According to MACE-MPA-0 (machine-learned potential), Ta4Mn6NiAu (space group P-3m1) has a bulk modulus of 222 GPa. According to PET-OMat-S+D3(BJ) (machine-learned potential), Te_S (site 2 of 4) in Hg3Zn4S7 (space group I-4m2, tetragonal) (site fraction 1/14) has a substitution energy of 0.86 eV. At the DFT (LDA) level, Ba substituting for K in KCdCO3F (space group P-6c2) (1 in 6) (remark: doubtful: it includes the strain energy of another functional's geometry) shows a substitution energy of -1.21 eV. According to DFT (r2SCAN), Bi_Fe in Fe3Ge (space group Pm-3m, cubic) (x_Bi = 16.7%) has a density of states within about 0.4 eV of the Fermi level of 0.617 states/eV per atom, a spin polarisation near the Fermi level of -50.74 %, a net spin moment of the cell of 13.08 μB and a largest spin moment on one atom of 2.938 μB. According to DFT (LDA), Sn_i⁰ in SnGe7Si4 (space group Pm, monoclinic) (24-atom supercell, referenced to the pure elements) (remark: doubtful: it includes the strain energy of another functional's geometry) has a formation energy of 2.70 eV. According to DFT-PBEsol, N_Te in Zr5Te4 (space group I4/m, tetragonal) (site fraction 1/12) has a substitution energy of 0.58 eV. According to vdW-DF-C09, Y3PbGeSi2 (space group P-1, triclinic) has a density of states within about 0.4 eV of the Fermi level of 0.458 states/eV per atom. At the vdW-DF-C09 level, TaSe3 (space group P21/m, monoclinic) shows a density of states within about 0.4 eV of the Fermi level of 0.198 states/eV per atom.